{"formula": "amorphous GaZnO_x (Ga/Zn = 1/5)", "case": "O atom (bonded to 3 Zn; to 1 Ga and 3 Zn without the defect; 3.71 Å from the defect) at interstitial H (charge +1; as a hydroxyl; nearest metals Zn at 2.6 Å, Zn at 2.6 Å, Zn at 2.7 Å, Zn at 3.1 Å and Ga at 3.4 Å)", "xc": "r2SCAN", "remark": "such values missed their lab check; a learned potential made the glass; includes a lasting rearrangement of the glass", "C_Q(¹⁷O) [MHz]": 4.93, "asymmetry parameter η of the electric field gradient tensor": 0.67}
{"formula": "the reaction Ir(CH2CHCHCH2)* → Ir(CH2CHCHCH)* + H* on Ir(100)", "xc": "RPBE//rev-vdW-DF2", "remark": "this method puts whole depositions too far uphill", "energy change of the surface reaction, each species adsorbed on its own [eV]": 0.03}
{"formula": "2H-MoS2 (P63/mmc) with Re on 2% of the Mo sites (3.7×10²⁰ cm⁻³)", "case": "bulk layered crystal, periodic array of neutral dopants, at the undoped r2SCAN+rVV10 lattice, site symmetry -6m2", "xc": "r²SCAN+rVV10", "remark": "not checked against measurements", "mean nearest-neighbour distance of rhenium [Å]": 2.386, "magnitude of the Re off-centring from the lattice site [Å]": 0.00, "average first-shell distance around the replaced atom in the undoped lattice [Å]": 2.405}
{"formula": "uncoated wurtzite-phase ZnO (101̄0)", "case": "ordered monolayer of the thiol C2H6S (R-SH → RS* + H*, R = ethyl, H* on a surface anion)", "xc": "BEEF-vdW on rev-vdW-DF2 geometries", "remark": "this kind of calculation missed its lab check", "packing density with the lowest energy per molecule among 2.98, 3.98 and 4.47 [molecules/nm²]": 2.98}
{"formula": "HfZrO₄", "sg": "Pc", "case": "N_O-Y_Zr pair, ordered alloy, lowest-energy configuration for each charge state", "xc": "DD-r²SCAN", "remark": "not checked against measurements", "lowest principal elastic dipole moment at charge 0 (positive sign: defect expands the lattice) [eV]": 4.1, "median of the three elastic dipole tensor eigenvalues for the defect with charge 0 (positive when the crystal tends to expand) [eV]": 16.4, "largest eigenvalue of the defect force-dipole tensor at charge 0 (positive when the defect expands the lattice) [eV]": 22.8}
{"formula": "amorphous oxide with a metal composition of In:Ga:Zn = 5:1:6", "case": "In atom (with a share of the trapped electrons; neighbours O at 2.05, 2.18 and 2.21 Å; nearest metal In at 2.90 Å; 2.69 Å from the defect) at an O vacancy holding one H (charge -1; as H on metal; the missing O was bonded to 1 In and 2 Zn; nearest metals Zn at 1.9 Å, Zn at 2.0 Å, In at 2.4 Å, In at 2.7 Å and Zn at 2.8 Å)", "xc": "r2SCAN", "remark": "not checked against measurements; a learned potential made the glass; metals trap two of the electrons, and in HSE06 such forms are almost never as stable as charge +1; without the cell's charged background, about 0.2 eV higher per unit of positive charge; with the core hole its sign may differ", "initial-state In 1s core-level shift (CLS) from the mean In binding energy in the defect-free film [eV]": 0.81, "initial-state contribution to the In 1s binding energy shift, referenced to the same atom with no defect present [eV]": 0.20}
{"formula": "surface reaction HI* + O* → OH* + I* on the Co/Si-terminated CoSi₂(110) surface", "xc": "rev-vdW-DF2", "remark": "not checked against measurements", "energy change of the surface reaction, each species adsorbed on its own [eV]": -0.69}
{"formula": "In–N bond cleavage in InF₂(H₂O)-NHIn(OH)₂(H₂O) (a cluster model of InN) by F⁻ in aqueous solution", "case": "3 added explicit waters, c(etchant) = 1 mol/L, via initial addition of the new group to the metal", "xc": "PBE0-D3(BJ)/SMD//B3LYP-D4", "remark": "this method missed its lab check; the metal has fewer neighbors than in many solids, so may react far more easily than its film; the metal may hold too few waters; ωB97M-V's barriers on metals are below measured ones; forms with a further bridge, which can be much lower, were left out", "Gibbs free energy barrier at 25 °C (largest rise from the reactants or any preceding minimum) [kJ/mol]": 74.2, "log10 of the pseudo-first-order Eyring rate constant per bond in s⁻¹ at 25 °C and 1 mol/L etchant": -0.2}
{"formula": "bare C-type (bixbyite) Y₂O₃(111)", "case": "etch step *OH + *OH → *O + H2O(g) (H2O forming from OH and a neighbouring OH; once the site has reacted with 2 HCl), cell area 1.94 nm²", "xc": "HSE06-D3(BJ)//r²SCAN+rVV10", "remark": "not checked against measurements; the initial surface may have a lower form; the saddle may be that of another motion", "activation energy [eV]": 2.20, "reverse activation barrier with respect to the adsorbed final state [eV]": 0.07}
{"formula": "the reaction Rh(C2H4)2(acac)* → Rh(C2H4)(acac)* + C2H4* on Rh(211) precovered with 7.3 CO per nm²", "case": "1.78 nm² cell, acac: acetylacetonate", "xc": "RPBE//rev-vdW-DF2", "remark": "the barrier may be far too high, as the path may not begin at the reactant's lowest pose; a lower path may have been missed; DFT didn't follow the whole path", "transition-state level on the energy profile, with the gas-phase reactant as zero [eV]": 4.09}
{"formula": "H₁₂Si₁₀₈ model of a-Si:H with 10% H", "case": "reaction Si-H + HBr → Si-Br + H2 of one molecule with one Si-H bond, at one 1.5 Å bond picked as typical, with the attacked Si bonded to H at 1.50, Si at 2.38, Si at 2.39 and Si at 2.41 Å, and the leaving H to 1 Si, with the molecule beside it, before it reacts", "xc": "r²SCAN+rVV10", "remark": "a learned potential made the glass", "Bader atomic charge Q of the attacked silicon centre [e]": 0.38, "Bader charge of the leaving hydrogen [e]": -0.59, "AIM charge on the bromine atom from the reactant molecule [e]": -0.31, "QTAIM charge of the transferred H atom [e]": 0.21}
{"formula": "diamond cubic Si", "sg": "Fd3̄m", "case": "Al_Si-Pt_Si pair, most stable geometry for each charge state", "xc": "r2SCAN", "(+/0) donor level above the valence band [eV]": 0.22, "pressure derivative of the (+1/0) level position above the valence-band maximum [meV/GPa]": -2, "pressure coefficient of the depth of the (+1/0) charge transition level below the conduction band edge [meV/GPa]": -16}
{"formula": "cubic GaAs", "case": "Pd_Ga center, charge -1, spin 1, about C3v symmetry, nucleus: As with 4 Ga at 2.45 to 2.47 Å, 6.18 Å from the atom with the most spin, mean of 6 alike", "xc": "PBEsol on HSE06 geometries", "remark": "the ground state is unsure; sensitive to the k-mesh; rough, as it's sensitive to the k-mesh", "⁷⁵As NQCC [MHz]": -8.92}
{"formula": "BN", "sg": "F4̄3m", "case": "primary N recoil, PKA coordinated by 4 B, 184-atom supercell, 0 K, recoil direction [-0.2 -1 -0.57], 29° from the direction to a bonded neighbor, impact parameter 0.8 Å with the B atom 1.4 Å ahead, single trajectory, PKA energy 35.7 eV", "xc": "r²SCAN molecular dynamics", "number of boron vacancies remaining": 0.00, "number of nitrogen vacancies remaining": 1, "number of displaced atoms remaining (interstitial, off-site or antisite)": 2, "N_repl (same-species replacements)": 0.00, "final PKA distance d_final from its starting site [Å]": 2.2}
{"formula": "fcc Cu Σ5(310)[001] STGB (Ge on a host site at the boundary)", "case": "1 Ge/(0.20 nm² GB), tension ⊥ GB, T = 0 K, fixed lateral cell, 40-site bicrystal, min. width 3.6 Å, GB–GB distance 12 Å, ε vs. clean bicrystal length, tension > 0", "xc": "PBEsol", "stress along the loading direction at 0% strain [GPa]": -2.1, "stress along the loading direction at 3% strain [GPa]": 3.7, "stress along the loading direction at 6% strain [GPa]": 8.3, "stress along the loading direction at 9% strain [GPa]": 11.8, "stress along the loading direction at 12% strain [GPa]": 14.2, "stress along the loading direction at 15% strain [GPa]": 14.8}
{"formula": "wurtzite GaN", "sg": "P63mc", "case": "Li on Ga's site next to Zn on Ga's site, net spin 2 μB at charge +1 and 1 μB at charge 0", "xc": "HISS", "remark": "this method missed its lab check", "(+/0) donor level above the valence band [eV]": 0.94, "(+/0) donor level below the conduction band [eV]": 3.12}
{"formula": "beta-Si3N4", "sg": "P63/m", "case": "interstitial Ir, charge +1, spin 1, about S6 symmetry, nucleus: N with 3 Si at 1.73 to 1.74 Å, 3.29 Å from the atom with the most spin, mean of 6 alike", "xc": "HSE06", "isotropic ¹⁴N hfcc [MHz]": -0.40, "¹⁴N anisotropic hyperfine constant b (A∥ = a + 2b) [MHz]": 0.10, "¹⁴N nuclear quadrupole coupling constant [MHz]": -2.40, "ηQ": 0.10, "local spin population from Voronoi analysis [electrons]": -0.003, "atomic p spin population ρp (PAW sphere) [electrons]": -0.001}
{"formula": "(2×1) Si₀.₅Ge₀.₅(100) with one hydrogen atom chemisorbed on each atom of the surface dimers", "case": "etch step (*Ge)(*Si)GeF2 + HF(g) → (*Si)GeF3 + *GeH (HF breaking the Ge-Ge back bond; once the site has reacted with 1 HF), reacting Ge with initial Ge–F 1.75, 1.77 Å, Ge–Si 2.39 Å and Ge–Ge 2.43 Å, 2.43 Å bond cleaved, 1.22 nm² supercell", "xc": "r²SCAN+rVV10", "remark": "one random arrangement of the alloy", "outward dipole moment of the cell at the TS relative to the unreacted surface [e Å]": -0.12, "Hirshfeld charge of the reacting F in the TS [e]": -0.14, "Hirshfeld charge of the reacting H in the TS [e]": 0.03, "shift in the cell's outward dipole moment in the adsorbed-product state, referenced to the surface before the step [e Å]": -0.12}
{"formula": "amorphous oxide with a metal composition of In:Ga:Zn = 1:4:1", "case": "O atom (bonded to 1 In, 2 Ga and 1 Zn at 1.84 to 2.27 Å), quenched structure 5, no defects", "xc": "LAK on r²SCAN geometries", "remark": "such values missed their lab check; a learned potential made the glass", "C_Q(¹⁷O) [MHz]": -2.74}
{"formula": "β-Ga₂O₃", "case": "C_O-Ge_Ga pair, charge 0, at a 3-fold site of O and a 4-fold site of Ga, C1 symmetry, local vibrational mode: the highest of 2, mainly a stretch of Ge-C", "xc": "HSE06 at r²SCAN's lattice", "remark": "its lab check passed, but had no case like this", "mode frequency (harmonic) [1/cm]": 912}
{"formula": "amorphous In-Ga-Zn oxide (In:Ga:Zn = 1:2:1)", "case": "In atom (bonded to 5 O; 3.59 Å from the defect) at an O vacancy holding two H (charge 0; as two H on metals; the missing O was bonded to 2 Ga and 1 Zn; nearest metals Ga at 1.7 Å, Zn at 2.6 Å, Ga at 2.6 Å, Ga at 3.1 Å and Ga at 3.1 Å)", "xc": "r2SCAN", "remark": "such values missed their lab check, which had only other elements; a learned potential made the glass; includes a lasting rearrangement of the glass", "¹¹⁵In quadrupolar coupling constant C_Q [MHz]": -110, "asymmetry parameter η of the electric field gradient tensor": 0.83}
{"formula": "single oxygen vacancy near the interface between (100)-oriented orthorhombic HfO₂ and the amorphous Al₂O₃ beneath it", "case": "within a-Al₂O₃, 1.9 Å beyond interface 2, first shell of 3 Al", "xc": "HSE06", "remark": "one site in one model", "net magnetic moment (spin only) in charge state +2 [μB]": 0.00, "shortest Al-Al distance across the vacancy in charge state +2 [Å]": 4.22}
{"formula": "BiSbTe₃", "sg": "P2/m", "case": "Alᵢ center, ordered alloy", "xc": "r²SCAN+rVV10", "closest aluminum–tellurium distance, charge state +3 [Å]": 2.56, "closest aluminum–tellurium distance, charge state +1 [Å]": 2.63}
{"formula": "the reaction SiBrI* → SiBr* + I* on Si/Ti-terminated C54-TiSi2(131) (axes a < b < c)", "xc": "RPBE//rev-vdW-DF2", "remark": "a bond is so stretched that an adsorbate may be little more than its pieces; the saddle has no imaginary mode on a rigid slab; further bonds break past the saddle; the top lies below the separated reactants or products", "forward activation barrier from the adsorbed reactant [eV]": 0.04}